Computed values

r2SCAN meta-GGA gives Mn9Fe3Co2Ge2 (Pm) (remark: doubtful) an average nearest-neighbor distance around Fe (CN = 8) of 2.513 Å and an average nearest-neighbor distance around Mn (CN = 8) of 2.517 Å.